According to RPBE+D4, O diffusion along the metastable form of the coincidence interface of Mo(110) with two sheets of graphene (matched at 16:22 surface cells, rotated by 6.2°, graphene strained by -0.1% and -2.6%) (remark: the same calculation in r2SCAN missed its lab check; an idealized interface; its electronic state is unsure; its dispersion energy is unsure; the clean interface may be only metastable) has an energy of the substitutional O above the most stable state of O there of 1.17 eV. According to r2SCAN meta-GGA, an O atom (bonded to 1 Ga and 2 Zn; 3.74 Å from the defect) at interstitial H (charge -1; as H on metal; nearest metals Ga at 1.5 Å, Zn at 2.1 Å, Ga at 2.7 Å, Zn at 2.9 Å and Ga at 3.1 Å) in amorphous Ga-Zn mixed oxide with a molar Ga-to-Zn ratio of 1:1 (remark: not checked against measurements; a learned potential made the glass; usually not the lowest form at this charge; includes a lasting rearrangement of the glass; without the cell's charged background, about 0.2 eV higher per unit of positive charge; with the core hole its sign may differ) has an initial-state O 1s binding-energy shift (relative to its element's mean in the defect-free film) of -0.51 eV and an initial-state O 1s binding-energy shift (relative to the same atom without the defect) of 0.02 eV. At the HSE06 hybrid DFT level, an As-vacancy–2F complex near the Al₂O₃/In₀.₅Ga₀.₅As(001) interface, In₀.₅Ga₀.₅As cation-terminated (distance into In₀.₅Ga₀.₅As from interface 1: 2.0 Å (upper cation-terminated (001) face of In₀.₅Ga₀.₅As, Al₂O₃ overlayer)) (remark: one site in one model; one charge is only metastable; this method missed its lab check) shows a transition level above valence band of In0.5Ga0.5As (+1/0) of 1.24 eV and a transition level above valence band of In0.5Ga0.5As (+1/-1) of 0.80 eV. At the TASK on r2SCAN geometries level, monoclinic Ga₂O₃ (β phase, C2/m) with a substitutional Ce density of 6.3×10²⁰/cm³ (1.67% of the Ga lattice sites) (r2SCAN cell dimensions of the dopant-free crystal, periodic neutral dopants on 6-coordinate sites with O ligands, spin-orbit effects excluded) (remark: not checked against measurements; dopant states pin the Fermi level, so the carrier count is an estimate) shows a mean energy of the minority-spin Ce f level in the conduction band (above the valence band edge) of 6.26 eV, a bottom of the minority-spin Ce f level in the conduction band (above the valence band edge) of 6.08 eV, a top of the minority-spin Ce f level in the conduction band (above the valence band edge) of 6.59 eV, a filling of the minority-spin Ce f level in the conduction band of 0.0 % and a share on Ce of the minority-spin Ce f level in the conduction band of 87 %. At the harmonic transition-state theory on r2SCAN+rVV10//rev-vdW-DF2 level, SiH₃N(CH₃)₂* → N(CH₃)₂* + SiH₃* on the (100) face of CoSi, Co/Si-terminated, with 8.5 Cl nm⁻² preadsorbed (simulation cell of 1.17 nm² in the surface plane) (remark: the same calculation in rev-vdW-DF2 missed its lab check on clean surfaces' barriers; the surface itself rearranges; the layer rearranges into a higher form than its reference, and a lower one may exist; a lower path, on which other bonds change too, may exist; only an estimate, as no saddle converged; the slab's lower magnetic state isn't used; may be too fast, as any rise to the separated fragments isn't counted) shows a log10 of the forward rate constant in s⁻¹ (200 °C) of -28.1, a log10 of the forward rate constant in s⁻¹ (300 °C) of -21.6, a log10 of the forward rate constant in s⁻¹ (400 °C) of -17.0 and a log10 of the reaction probability per collision from the gas (300 °C, if the layer doesn't block it) of -34.6. According to HISS, Sb_N in AlN (aluminium nitride) (μ_tot(q = 0) = 0 μB, μ_tot(q = -1) = 1 μB) (remark: such barriers missed their lab check, and real ones can be far lower) has a classical capture barrier from the configuration-coordinate curves (electron capture at charge 0) of 0.15 eV. At the r2SCAN+rVV10 level, the reaction SiF4(g) → SiF3* + F* (dissociative adsorption; SiF3 goes to the Si atom and F to the C atom) at an atom of a step's edge and the lower terrace's nearest (bare Si and bare C) on bilayer-stepped 4H-SiC(0001̄), otherwise H-saturated (2.62 nm² slab cell) (remark: not checked against measurements) shows an adsorption energy before reaction (negative if bound) of -0.32 eV, a reaction energy (from the separated reactants to the product) of -0.59 eV and a reaction energy (from the separated reactants to the product, at the best site found) of -2.85 eV. According to r2SCAN ΔSCF on r2SCAN+rVV10 geometries, an O atom (in C2H3O2; bonded to C; accepting 2 H bonds from O) of the adsorbed product of the step OH* + AcOH → OAc* + H2O on hydroxylated anatase TiO2(001), with 4.7 terminal OH per nm² (coverage 0.78 per nm²) (remark: the real surface's full reconstruction is left out; the product may have lower forms) has a core-level O 1s binding energy (from the vacuum level of the adsorbate-free surface, calibrated to one measured line) of 537.33 eV, a core-level O 1s binding-energy shift (relative to the substrate's own line) of 1.67 eV, an initial-state part of the O 1s shift (relative to the substrate's own line) of 0.08 eV and a final-state (screening) part of the O 1s shift (relative to the substrate's own line) of 1.59 eV. At the r2SCAN meta-GGA level, the (Bi_Si–Cᵢ) defect complex in Si (elemental silicon) (μ_tot(q = 0) = 1 μB, μ_tot(q = -1) = 0 μB) (remark: this method missed its lab check) shows a transition level above valence band (0/-1) of 0.55 eV and a transition level below conduction band (0/-1) of 0.22 eV. At the B3LYP-D4/C-PCM level, the fifth transition state in the aqueous cleavage of the Si-O bond of Si(NH2)3-OSiH3 (a cluster model of silicon oxynitride) by HF with HCl (3 further explicit waters, etchant at 1 mol/L, its parts already together, associative path; at this point: Si-O breaks) shows a Si-O distance (bond to the leaving group) of 2.357 Å and a magnitude of the imaginary frequency of 69 cm-1. At the HSE06 hybrid DFT level, C on O's site in rutile SnO2 [P42/mnm] (net spin 1 μB at charge +3 and 0 μB at charge +2) (remark: it has rearranged away from the named sites; the same atoms are lower as another defect; from an extrapolated curve; such values missed their lab check) shows a relaxation energy (charge +2, from the geometry of charge +3) of 1.53 eV. At the optB88-vdW//rev-vdW-DF2 level, bond scission SiH₄* → SiH₃* + H* on Ru/Si-terminated CsCl-structure RuSi(110) bearing 2.1 coadsorbed trimethylenemethane per nm² (0.97 nm² cell, tmm: trimethylenemethane) (remark: the same calculation in rev-vdW-DF2 missed its lab check on clean surfaces' barriers; the clean surface's value is doubtful) shows an energy of the transition state less that on the clean surface, both relative to the gas of -0.17 eV. At the r2SCAN meta-GGA level, O substituting for N at the Σ7 (21-30) twin boundary in WC-type TaN (solute on the N site 1.0 Å away from the interface plane, boundary area of 0.90 nm² per solute atom) (remark: not checked against measurements) shows a segregation energy from a substitutional site in bulk TaN (negative if bound) of -1.36 eV. At the RPBE//rev-vdW-DF2 level, the reaction AlH(CH3)2* → Al(CH3)2* + H* on Al/Rh-terminated RhAl(110) precovered with 15.8 Rh per nm² (1.01 nm² cell) (remark: this method puts whole depositions too far uphill; a bond is so stretched that an adsorbate may be little more than its pieces; a pose with a barely broken bond is lower; an adsorbed state may be short-lived; it may split as it lands) shows a reaction energy (each species adsorbed separately) of 0.13 eV. According to r2SCAN meta-GGA, a Si dangling bond back-bonded to three O atoms near the Si(001)/SiO₂ interface, model 2 (2.6 Å into the amorphous SiO2 from interface 1, total charge 0, reaction: Si• + NH3 → Si-NH2 + H) (remark: one path at one site in one model; the bonds that change differ from those named; the released atom ends up bonded, not free; only one step of a longer route, starting from an intermediate; not checked against measurements) has a reverse barrier of 0.90 eV. According to ωB97X-D3(BJ), the transition state of the gas-phase silylation CoCl2 + SiHCl3 → Co(SiCl3)Cl + HCl (quartet path) has a Co-Cl distance (breaking bond) of 2.41 Å, a Co-Cl Mayer bond order (breaking bond) of 0.48, a H-Si distance (breaking bond) of 2.14 Å, a H-Si Mayer bond order (breaking bond) of 0.19, a Co-Si distance (forming bond) of 2.39 Å and a Co-Si Mayer bond order (forming bond) of 0.66. According to r2SCAN+rVV10, the band of the bend of OH bonded to two Al (the 3rd highest in wavenumber of 3 such; one mode per cell) at the reacting site before the step O-H* + HfCl4 → O-HfCl3* + HCl on amorphous Al₂O₃ surface with 7.2 OH groups per nm² (lateral cell size 1.1 nm²) (remark: not checked against measurements; one small patch, and a learned potential made the glass; other bonds also changed, which the equation doesn't show; less sure, as it couples to atoms that were held) has an infrared intensity (per cell, field normal to the surface) of 0.9 km/mol. According to optB88-vdW//rev-vdW-DF2, Ni(CH₂CHCH₂)₂* → Ni(CH₂CHCH₂)* + CH₂CHCH₂* on CH₃-precovered (6.4 nm⁻²) Al/Ni-terminated NiAl(110) (simulation cell of 0.94 nm² in the surface plane) (remark: the same calculation in rev-vdW-DF2 missed its lab check on clean surfaces' barriers; the barrier may be far too high, as the path may not begin at the reactant's lowest pose; the layer rearranges into a higher form than its reference, and a lower one may exist) has an activation barrier from the adsorbed reactant of 1.25 eV and an energy of the transition state relative to the gas-phase reactant of 0.45 eV. At the HSE06 hybrid DFT level, the (Al_Ge–Y_Ge) defect complex in alpha-quartz germanium(IV) oxide (charge -1, spin 1/2, about C1 symmetry, nucleus: O with 1 Ge at 1.71 Å and 1 Al at 1.72 Å, 2.62 Å from the atom with the most spin) shows an isotropic ¹⁷O hyperfine coupling a of -9.19 MHz, an axial ¹⁷O hyperfine coupling b (A∥ = a + 2b) of -10.7 MHz, a quadrupole coupling eQVzz/h of ¹⁷O of -5.56 MHz, a field-gradient asymmetry η of 0.15, a net spin on the atom (in its Voronoi cell) of 0.059 electrons and a net s spin on the atom (in its PAW sphere) of 0.002 electrons. According to HSE06 ΔSCF on r2SCAN+rVV10 geometries, a C atom (bonded to 3 H and C; 2.6 Å above the adsorbate-free surface's top heavy atom) of intact adsorbed AlEt3 on bare β-Si3N4(0001) (coverage 0.67 per nm²) (remark: its lab check passed, but had no case like this; the surface is metastable, as it has a lower form; at best metastable, as a reacted form is lower) has a core-level C 1s binding energy (from the vacuum level of the adsorbate-free surface, calibrated to one measured line) of 290.91 eV. According to HSE06 on r2SCAN+rVV10 geometries, P42/nmc tetragonal Hf₀.₅Zr₀.₅O₂, Be on 3.12% of cation sites, compensating O vacancies on 1.56% of O sites (in-plane lattice fixed to the polar phase's (111) plane at -2% biaxial strain, most stable orientation of this phase, one Zr₁₆Hf₁₅BeO₆₃ special quasirandom structure) (remark: the same calculation in r2SCAN+rVV10 missed its lab check; the tetragonal cell is distorted, and is tetragonal only on average) has an energy relative to the polar Pca21 film of -9.6 meV per formula unit. At the r2SCAN+rVV10 with PBEsol's Born charges and ε∞ level, an anatase cell of 16 TiO₂ units with 1 Be and 1 W occupying Ti positions (lowest-energy config. found, stress = 0, SG P1, ideal anatase axes, a ≤ b, single domain, const. strain, T = 0 K) (remark: this method missed its lab check; the cell is polar, so this may be a frozen ferroelectric's response) shows a permittivity between fields of ±1 MV/cm (along b) of 54.3, a polarization induced by 1 MV/cm (along b, in the stiffer sense) of 4.66 μC/cm², an energy density stored at 1 MV/cm (along b, in the stiffer sense) of 2.31 J/cm³, a polarization induced by 1 MV/cm (along b, in the softer sense) of 4.77 μC/cm² and an energy density stored at 1 MV/cm (along b, in the softer sense) of 2.38 J/cm³. At the optB88-vdW//rev-vdW-DF2 level, the surface reaction CCCHCC(ads) → CCCCC(ads) + H(ads) on Al/Co-terminated CoAl(110) initially covered with 3.3 I adatoms per nm² (simulation cell of 0.91 nm² in the surface plane) (remark: the same calculation in rev-vdW-DF2 missed its lab check on clean surfaces' barriers) shows an activation barrier from the adsorbed reactant of 2.26 eV, a reverse activation barrier from the separately adsorbed products of 1.59 eV and an energy of the transition state less that on the clean surface, both relative to the gas of 1.35 eV. At the RPBE level, N on S's site next to a vacancy of S in 2H-WS2 [P63/mmc] (2H polytype, at the measured lattice, charge +1, C3v symmetry, local vibrational mode: the highest of 2, 2-fold degenerate) shows a harmonic wavenumber of 721 cm-1. According to DFT (PBEsol), Mo interstitial migration in GaN (gallium mononitride) (path: the lowest for long-range travel within one plane, charge +2) (remark: a rival form or path lies close; not checked against measurements) has a migration volume (positive if pressure raises the barrier) of 4.9 Å³. At the DFT (PBEsol) level, layered hexagonal Al₀.₇₅Sc₀.₂₅N, held flat, with Hf substituted on 6.25% of cation sites and 2.08% of cation sites left vacant for charge compensation (wz (0001) in-plane lattice, ε∥ = -2%, 1 SQS, Al₃₂Sc₁₂Hf₃N₄₈) (remark: not checked against measurements) shows an energy relative to the wurtzite film of 273.1 meV per formula unit. According to PBEsol on r2SCAN+rVV10 geometries, a shorted capacitor of polar (Pca21) Hf0.5Zr0.5O2 (001) between Mo(110) electrodes (8 cation planes thick, ordered alloy, bcc Mo strained to fit the film, abrupt single-domain model, polarization counted from cubic fluorite, with W in place of all the outermost cations and 1 O added for each outermost cation at its top interface, polarized away from the top interface) (remark: not checked against measurements; the film became distorted at an interface) has an out-of-plane electric field in the film (negative if it opposes the polarization) of -5.1 MV/cm. According to r2SCAN+rVV10, tin-doped ZrO₂ in the polar Pca2_1 phase, Sn on 6.25% of cation sites (-2% biaxially strained (111) film, disorder represented by a single Zr₃₀Sn₂O₆₄ SQS, concerted polarization flip via Pbcm as the oxygens pass between cations from one side of their plane to the other) (remark: not checked against measurements) has a switching barrier of 111.0 meV per formula unit, an energy of the reversed state relative to the start, with the dopants left in place of -4.0 meV per formula unit, a spontaneous polarization (half the charge switched along c) of 65.7 μC/cm² and a spontaneous polarization (normal to the film) of 39.2 μC/cm². According to r2SCAN molecular dynamics, one impact of a neutral 50 eV Ar atom on chlorine-terminated Si₀.₅Ge₀.₅ (100) in the 2×1 reconstruction with singly capped dimer atoms (normal incidence (polar angle 0°), impact parameter 0.1 Å to the highest atom (Cl), 0.10 Å to Cl 2.0 Å above the top and 0.75 Å to Ge at the top, slab temperature 0 K, depths below the host's topmost atom, negative above) (remark: the slab is thin for this impact; one trajectory, not a mean) has a depth of the projectile (at 0.8 fs) of -5.71 Å, a depth of the projectile (at 5 fs) of -5.06 Å, a depth of the projectile (at 9.2 fs) of -4.41 Å, a depth of the projectile (at 13.5 fs) of -3.76 Å, a depth of the projectile (at 18.8 fs) of -3.14 Å and a depth of the projectile (at 20 fs) of -3.06 Å. At the HSE06 hybrid DFT level, interstitial oxygen close to the interface of o-HfO₂(100) with amorphous SiO₂ (0.1 Å into the orthorhombic HfO2 from interface 1, bonded to 1 Hf + 1 O at charge +1, bonded to 1 Hf + 1 Si at charge -2) (remark: one site in one model; this method missed its lab check; includes rebonding) shows a vertical level above valence band of orthorhombic HfO2 (charge +1 to 0) of 3.78 eV, a relaxation energy after the vertical transition (charge +1 to 0) of 2.03 eV and a mass-weighted displacement ΔQ between the charge states (+1/0) of 16.1 amu^½ Å. At the r2SCAN ΔSCF on r2SCAN+rVV10 geometries level, a surface Zr atom (bonded to 6 O, and to N of the adsorbate; 1.0 Å below the adsorbate-free surface's top heavy atom) beside the adsorbed product of the step O-H* + O-Hf(NEtMe)3* → (O)2Hf(NEtMe)2* + HNEtMe (earlier: Hf(NEtMe)4 binds at O-H and loses NEtMe as HNEtMe) on (001)-oriented monoclinic ZrO₂ after surface hydroxylation (7.5 × 10¹⁴ OH/cm² in bridging sites) (surface concentration Γ = 0.93 nm⁻²) (remark: its lab check passed, but had no case like this; its calibration, in a metal, may not carry over; the product may have lower forms; less sure for a transition metal in a compound) shows a core-level Zr 3d5/2 binding energy (from the vacuum level of the adsorbate-free surface, calibrated to one measured line) of 186.53 eV. According to LAK on r2SCAN geometries, a Zn atom (bonded to 3 O and 1 H; to 4 O without the defect; 1.54 Å from the defect) at an O vacancy holding one H (charge -1; as H on metal; the missing O was bonded to 1 Ga and 2 Zn; nearest metals Ga at 1.5 Å, Zn at 1.5 Å, Zn at 1.9 Å, Zn at 3.1 Å and Zn at 3.2 Å) in amorphous Ga-Zn mixed oxide with a molar Ga-to-Zn ratio of 1:5 (remark: such values missed their lab check; a learned potential made the glass; it may ionize in a larger cell; metals trap two of the electrons, and in HSE06 such forms are almost never as stable as charge +1) has a quadrupole coupling C_Q of ⁶⁷Zn of 17.9 MHz.